DFT results

formula; system; functional; remark; Fermi-referenced Ir 4f7/2 XPS binding energy calibrated to a single measured peak [eV]; iridium 4f7/2 core-electron binding energy shift (ΔCEBE) from the same level in the substrate [eV]; initial-state term of ΔE_B(Ir 4f7/2) relative to the substrate line [eV]; Ir 4f7/2 core-level shift from the substrate line (final-state part only) [eV]
Ir(111) slab with a p(2×2) array of O adatoms in threefold fcc positions (¼ monolayer); Ir atom (bonded to H and 9 C) of intact adsorbed (1,3-cyclohexadiene)(methylcyclopentadienyl)iridium, at a coverage of 0.98/nm²; r²SCAN ΔSCF on r²SCAN+rVV10 geometries; "its lab check passed, but had no case like this; less sure for a transition metal in a compound"; 61.89; 1.08; -0.36; 1.44